Calculated properties

TiNbZn2 (P4/mmm), neutral Zn vacancy, 32-atom cell, from the pure elements
functional: HSE
remark: doubtful: it includes the strain energy of another functional's geometry
formation enthalpy: 2.68 eV